Calculated properties

Within r2SCAN-D4//ωB97X-D3(BJ), the gas-phase dissociative electron attachment e⁻ + Ru(allyl)Cl(CO)3 → Ru(allyl)Cl(CO)2⁻ + CO (remark: not checked against measurements) is found to have a reaction threshold energy from thermochemistry at 0 K of -0.46 eV.
Within r2SCAN-D4//ωB97X-D3(BJ), electron ionization of gaseous MoF$_{5}$(NH$_{2}$) with neutral loss of MoF$_{5}$ to leave NH$_{2}$⁺ and 2 free electrons (remark: not checked against measurements) is found to have a reaction threshold energy from thermochemistry at 0 K of 13.50 eV.
the gas-phase dissociative electron attachment e⁻ + InH2(NEt2) → InH(NEt2)⁻ + H was studied in ωB97M-V//ωB97X-D3(BJ) (remark: not checked against measurements), where its reaction threshold energy from thermochemistry at 0 K equals 1.41 eV.
Br⁺ fragment ion production via e⁻ + CaBr$_{2}$ → CaBr + Br⁺ + 2e⁻ in the gas phase was studied in CCSD(T)//ωB97X-D3(BJ) (remark: not checked against measurements), where its reaction threshold energy from thermochemistry at 0 K equals 16.05 eV.
the gas-phase dissociative electron attachment e⁻ + ZrCl4(PH3) → ZrCl3(PH3) + Cl⁻ was studied in ωB97M-V//ωB97X-D3(BJ) (remark: not checked against measurements), where its reaction threshold energy from thermochemistry at 0 K equals 1.07 eV.
Within B2GP-PLYP-D3(BJ)//ωB97X-D3(BJ), H⁺ fragment ion production via e⁻ + SiHCl$_{3}$ → SiCl$_{3}$ + H⁺ + 2e⁻ in the gas phase (remark: not checked against measurements) is found to have a reaction threshold energy from thermochemistry at 0 K of 17.38 eV.
the gas-phase EI fragmentation MoSCl + e⁻ → [MoCl]⁺ + S + 2e⁻ was studied in ωB97M-V//ωB97X-D3(BJ) (remark: not checked against measurements; unsure, as CCSD(T) disagrees), where its reaction threshold energy from thermochemistry at 0 K equals 12.24 eV.
Within r2SCAN-D4//ωB97X-D3(BJ), F⁺ fragment ion production via e⁻ + TiF$_{3}$(OH) → TiF$_{2}$(OH) + F⁺ + 2e⁻ in the gas phase (remark: not checked against measurements) is found to have a reaction threshold energy from thermochemistry at 0 K of 23.55 eV.